DFT results

DFT-r2SCAN run on vanadium aluminum carbide (V2AlC) (space group P6_3/mmc), H in an interstitial position (H_i), another low-energy site, H with 3 Al and 2 V neighbors, 1.67 Å from the nearest ideal Al lattice position finished: H Bader charge = -0.99 e, hydrogen atomic volume V from Bader partitioning = 7.0 Å³
rev-vdW-DF2 run on bilayer of MoSSe (Se-Mo-S from the bottom) on MoSSe (S-Mo-Se from the bottom) midway between AbA BaB and AbA CbC stacking, site letters run upward through the stack, cations lowercase and anions uppercase (remark: not checked against measurements; sensitive to the choice of valence shells) finished: relative stacking energy (AbA BaB set to zero) = 26.86 meV per unit cell, distance from the top atomic plane of the lower layer to the bottom atomic plane of the upper layer = 3.355 angstrom
DFT (LDA) run on polar Pca2₁ phase of Hf0.5Zr0.5O2 with 6.25 cat.% Ge, single-domain (111) epitaxial film at +2% in-plane biaxial strain, single Hf15Zr15Ge2O64 SQS, 1 ∥ long axis, 3 ∥ polarization defined relative to the fluorite phase (remark: not checked against measurements) finished: elastic stiffness C44 = 79 GPa, elastic stiffness C55 = 47 GPa, elastic stiffness C66 = 97 GPa
r²SCAN ΔSCF on HSE06 geometries run on HfO2 on In-terminated InP(001), Hf atom (bonded to 7 O at 2.05 to 2.23 Å; 1.8 Å into the amorphous HfO2 from the interface) in a stack (remark: atoms' shifts narrowly missed their lab check; one small model of the interface; the frozen core made Hf's shifts 21% too large in test molecules) finished: Hf 4f core-electron binding energy shift (ΔCEBE), with the a-HfO2 interior average set to zero = -0.26 eV
DFT-HSE06 run on wurtzite zinc oxide (space group P6_3mc), Cu–F complex (Cu_Zn–F_O), charge +1, spin 1/2, about Cs symmetry, nucleus: Zn with 4 O at 1.96 to 1.97 Å, 3.32 Å from the atom with the most spin, mean of 2 alike finished: zinc-67 nuclear quadrupole coupling constant (NQCC) = 3.41 MHz, EFG asymmetry parameter η = 0.77, net unpaired spin inside the atomic Voronoi polyhedron = 0.000 electrons, d-orbital spin population in the atom's PAW sphere = 0.001 electrons
r²SCAN ΔSCF run on β-silicon nitride (space group P6_3/m), C–C complex (C_N–C_N), charge 0, on the N site with 3 Si at 1.73 Å, atom: N with 3 Si at 1.70 to 1.72 Å, 2.8 Å from the defect (remark: such values missed their lab check) finished: ΔE_B(N 1s) relative to the same site in the perfect lattice = -0.32 eV, N 1s core-level binding energy shift relative to the average over N sites in the perfect crystal = -0.22 eV, initial-state term of ΔE_B(N 1s) (defective minus perfect crystal, same site) = -0.35 eV, screening contribution to the N 1s binding-energy shift with respect to the corresponding site in the pristine crystal = 0.03 eV
scalar-relativistic r²SCAN run on an isolated pair of neutral V and Fe atoms, lowest electronic state found, the interaction energy over the bare nuclei's repulsion (remark: not checked against measurements) finished: Coulomb screening factor for atoms 0.2 Å apart = 0.257, Coulomb screening factor for atoms 0.25 Å apart = 0.196, Coulomb screening factor for atoms 0.3 Å apart = 0.150, Coulomb screening factor for atoms 0.35 Å apart = 0.118, Coulomb screening factor for atoms 0.4 Å apart = 0.0949, Coulomb screening factor for atoms 0.45 Å apart = 0.0777
DFT-r2SCAN run on a-InGaZnO4 model prepared by cooling at 3 K/ps, O atom (bonded to 2 In, 1 Ga and 1 Zn; 3.87 Å from the defect) at an O vacancy (charge +2; the missing O was bonded to 1 In, 1 Ga and 2 Zn; nearest metals Zn at 2.2 Å, In at 2.5 Å, Ga at 2.7 Å, Zn at 3.0 Å and In at 3.5 Å) (remark: such values missed their lab check; a learned potential made the glass; includes a lasting rearrangement of the glass) finished: NQCC C_Q for ¹⁷O = -1.73 MHz, EFG asymmetry parameter η = 0.70
transition-state theory on optB88-vdW//r²SCAN+rVV10 (no better than guessing on published processes) run on adsorbate-free Ru(0001) against non-crystalline Si3N4 with 4.3 NH2 and 4.3 NH per square nanometre, initial uptake of tetrakis(dimethylamido)titanium after the inhibitor acetylacetone (enol) (100 Pa; a full layer wherever it stays), precursor gas at 10 Pa (remark: r2SCAN+rVV10 missed its lab check on sticking probabilities; first steps on ideal surfaces, not a film's selectivity; one patch of a glass that a learned potential made; the limits are for a further step that takes 1 s or no time; the slab has a lower form; this approach missed its lab check on selectivity) finished: lower bound on the uptake rate on Ru(0001) relative to that on Si3N4 at 150 °C, as log10 = 57.2, lower bound on the uptake rate on Ru(0001) relative to that on Si3N4 at 250 °C, as log10 = 45.7, lower bound on the uptake rate on Ru(0001) relative to that on Si3N4 at 350 °C, as log10 = 38.0, upper limit of log10(R_Ru(0001)/R_Si3N4) for uptake at 150 °C = 78.2, upper limit of log10(R_Ru(0001)/R_Si3N4) for uptake at 250 °C = 62.7, upper limit of log10(R_Ru(0001)/R_Si3N4) for uptake at 350 °C = 52.2
r²SCAN+rVV10 run on aluminum and germanium co-doped monoclinic HfO2 (P21/c) on 12.5% and 6.25% of cation sites respectively, with 3.12% of O sites vacant for charge compensation, fully relaxed, single Hf26Al4Ge2O62 SQS finished: Al effective coordination number = 4.9, average bond length of Al = 1.883 angstrom, Hf effective coordination number = 6.4, average bond length of Hf = 2.109 angstrom, Ge effective coordination number = 5.1, average bond length of Ge = 1.871 angstrom
r²SCAN+rVV10 run on GaN(0001), with three Cl for every four top Ga atoms, etch step *GaCl + HCl(g) → *GaCl-Cl + H (on 1 N) (HCl splitting its H-Cl bond), N site with initial N–Ga bond lengths of 1.93, 1.94, 1.95 and 1.98 Å, cell area 1.05 nm² (remark: not checked against measurements; a higher saddle may lie on the way; a lower path may exist; the polar slab has an unscreened field; the saddle covers only a later part of the step) finished: activation energy from the adsorbed state = 2.03 eV, relative energy of the transition state, with the separated reactants as zero = 1.83 eV, overall barrier (largest rise from any state to a later one) = 2.03 eV
r²SCAN on HSE06 geometries run on c-silicon, substitutional Cr impurity (Cr_Si), charge -1, spin 3/2, about C3v symmetry, nucleus: Si with 3 Si at 2.32 Å and 1 Cr at 2.43 Å, 2.43 Å from the atom with the most spin finished: net unpaired spin inside the atomic Voronoi polyhedron = 0.009 electrons
ωB97M-V//ωB97X-D3(BJ) run on [Co(SiCl3)]⁻ → SiCl3 + Co⁻ (gas phase) (remark: not checked against measurements; a ground state's spin is unsure) finished: dissociation energy D_0 = 3.36 eV
transition-state theory on ωB97M-V//r²SCAN+rVV10 run on amorphous SiO2 surface bearing 4.1 OH groups per nm², (3-aminopropyl)triethoxysilane adsorbed, 1.45 nm² of surface per supercell (remark: not checked against measurements; one patch of a glass that a learned potential made; the slab has a lower form) finished: Arrhenius activation energy E_a,des for desorption of the intact molecule, T = 250 °C = 1.67 eV, log10 of the rate coefficient for molecular desorption in s⁻¹ at 150 °C = 1.7, log10 of the rate coefficient for molecular desorption in s⁻¹ at 250 °C = 5.6, log10 of the rate coefficient for molecular desorption in s⁻¹ at 350 °C = 8.1, log10 of the rate coefficient for molecular desorption in s⁻¹ at 450 °C = 10.0
DFT-r2SCAN run on polar orthorhombic ZrO2 (space group 29) with cation-site Ba at 3.12% and compensating O vacancies on 1.56% of the O sublattice, in-plane cell vectors of the polar phase's (001) plane scaled by -3% biaxial strain, own orientation of lowest energy, one special quasi-random Zr31BaO63 cell (remark: not checked against measurements) finished: energy relative to the polar orthorhombic Pca2_1 film = -57.2 meV per formula unit
DFT-r2SCAN run on Cu3Al (space group Pmmn), Cu self-interstitial (Cu_i), in a void, not a split interstitial, lowest of the non-dumbbell configurations sampled, b > a finished: relaxation volume V_rel calculated with a supercell of 128 lattice sites = 21.6 Å³, Bader charge of the Cu interstitial = -0.84 e
DFT-HSE06 run on single F-for-O substitution in an amorphous oxide with cation composition In:Ga:Zn = 5:1:3, site-averaged, E_F at the CBM, relative to ½F2 and ½O2 (remark: a learned potential made the glass; not checked against measurements; some sites trap no further electrons) finished: E_form, charge state +1 = -1.22 eV
DFT-r2SCAN run on amorphous phase of In-Ga-Zn-O with 4:2:3 cation stoichiometry, O atom (bonded to 2 In and 1 Ga; 3.24 Å from the defect) at an O vacancy holding two H (charge +2; as one H on metal and a hydroxyl; the missing O was bonded to 2 In and 2 Ga; nearest metals Ga at 1.8 Å, Ga at 2.2 Å, In at 2.4 Å, In at 2.5 Å and Zn at 3.5 Å) (remark: such values missed their lab check; a learned potential made the glass) finished: NQCC C_Q for ¹⁷O = 4.27 MHz, EFG asymmetry parameter η = 0.36
CCSD(T)//ωB97X-D3(BJ) run on gas-phase dissociation MoMeCl → MoMe + Cl (remark: not checked against measurements) finished: ΔE_diss(0 K) = 4.00 eV
ωB97X-D3(BJ) run on gaseous GaMe2(iBu)⁺, doublet, cation of: isobutyldimethylgallium finished: zero-point energy correction = 5.251 eV
r²SCAN+rVV10 with HSE06 band edges run on wurtzite cadmium sulfide, Hf substituting for Cd (Hf_Cd), under the most favourable growth conditions for the dopant, Δμ_Hf = -2.27 eV and Δμ_Cd = 0 eV relative to the elemental phases (remark: not checked against measurements) finished: energy of formation for net charge +2 with the electron chemical potential at the VBM = -1.97 eV, midgap formation energy = 0.26 eV
HSE06 on r²SCAN+rVV10 geometries run on polar orthorhombic (Pca21) Hf0.5Zr0.5O2 with Gd on 6.25% of the cation sites and compensating vacancies on 1.56% of the O sites, clamped to the polar phase's (001) plane at 0% biaxial strain, in its own lowest orientation, one quasi-random Hf15Zr15Gd2O63 cell (remark: not checked against measurements) finished: energy relative to the polar orthorhombic Pca2_1 film = 0.0 meV per formula unit
HSE06 on r²SCAN geometries run on aluminum antimonide (AlSb) (space group F-43m), 1/2[1-10](111) slip, shuffle plane, 3% tension along the slip-plane normal, work done against that constant stress included (remark: not checked against measurements) finished: unstable SFE with out-of-plane relaxation only = 1028 mJ/m²
rev-vdW-DF2 run on solid Mo(C5H12N2S)2(CO)4 (C5H12N2S has SMILES CN(C)C(=S)N(C)C), molecular solid crystallizing in P-1, primitive cell containing 2 formula units finished: Mo-C bond length (avg.) = 1.987 angstrom, Mo-S bond length (avg.) = 2.607 angstrom, intermolecular d_min(O···H) = 2.37 angstrom, intermolecular d_min(C···H) = 2.80 angstrom, intermolecular d_min(S···H) = 2.94 angstrom
DFT-r2SCAN run on O at the asymmetric 86° grain boundary (8 -9 1 5)/(4 -3 -1 -15) in hcp Ru, lowest arrangement found, 7.72 solute atoms per nm² (remark: the solute changed the boundary's structure; a lower structure may exist) finished: minimum O-Ru internuclear distance = 1.97 angstrom, average Bader charge of the O solute atoms = -0.96 e, average Voronoi volume of the O solute atoms = 12.0 Å³
HSE06 on r²SCAN+rVV10 geometries run on iron-doped o-HfO2 (Pbcn), dopant content 6.25% of cation sites, compensating oxygen-vacancy content 1.56% of oxygen sites, fully relaxed, single Hf30Fe2O63 SQS (remark: not checked against measurements) finished: computed E_g (counting any defect levels) = 3.97 eV
DFT-r2SCAN run on LiTaO3 (space group R3c), LiNbO3-type structure, in tension along [2-1-13], other stresses relaxed finished: Cauchy stress at 1% tensile strain = 2.38 GPa, Cauchy stress at 2.5% tensile strain = 5.79 GPa, Cauchy stress at 5% tensile strain = 10.4 GPa, Cauchy stress at 7.5% tensile strain = 13.3 GPa, Cauchy stress at 8.8% tensile strain = 13.7 GPa, Cauchy stress at 10% tensile strain = 13.3 GPa
scalar-relativistic MP2 run on N + Nb system (two neutral atoms in free space), b = 0 trajectory on the lowest electronic state found, as a function of relative translational energy (remark: not checked against measurements) finished: turning-point distance for a collision energy of 1 eV = 1.265 angstrom, turning-point distance for a collision energy of 3 eV = 1.232 angstrom, turning-point distance for a collision energy of 10 eV = 1.146 angstrom, turning-point distance for a collision energy of 30 eV = 1.011 angstrom, turning-point distance for a collision energy of 300 eV = 0.627 angstrom, turning-point distance for a collision energy of 1000 eV = 0.4176 angstrom
DFT-HSE06 run on oxygen vacancy (V_O) close to the interface between amorphous HfO2 and amorphous InGaZnO4, a-InGaZnO4 side, 5.2 Å from interface 2, local coordination 1 Ga + 2 In (remark: one site in one model) finished: total spin moment in charge state +2 = 0.00 μ_B, min. Ga-In distance across vacancy (charge state +2) = 3.39 angstrom
ωB97X-D3(BJ) run on gaseous Si(allyl)H3, name: (allyl)silane finished: zero-point energy correction = 2.609 eV
ωB97M-V//ωB97X-D3(BJ) run on electron-attachment-induced cleavage of vapor-phase ZrFCl3 into neutral ZrFCl2 and the atomic chlorine anion (remark: not checked against measurements) finished: reaction threshold energy from thermochemistry at 0 K = 1.33 eV
r²SCAN ΔSCF on HSE06 geometries run on SiO2 on the polar planes of GaN, N atom (bonded to 4 Ga at 1.94 to 1.95 Å; 5.0 Å from the defect's centre; 4.0 Å into the GaN from the interface at the Ga face (0001) of GaN) at interstitial H (charge -1; 5.2 Å into the GaN from the interface at the Ga face (0001) of GaN) in a stack (remark: atoms' shifts narrowly missed their lab check; one small model of the interface) finished: N 1s XPS peak shift towards higher binding energy from the mean peak position inside defect-free GaN = -0.34 eV